DFT results

r²SCAN+rVV10 run on monoclinic C11H21NO4 (P21) finished: mean atomic volume = 7.7 A^3/atom
r²SCAN run on tetragonal AgBa2In4Zn3 (P-4m2) finished: mean atomic volume = 25.9 A^3/atom
r²SCAN run on orthorhombic IrNi (Pmmn) finished: mean atomic volume = 12.6 A^3/atom
r²SCAN+U+rVV10 run on monoclinic Cl8CoGa2 (C2/c) finished: mean atomic volume = 24.8 A^3/atom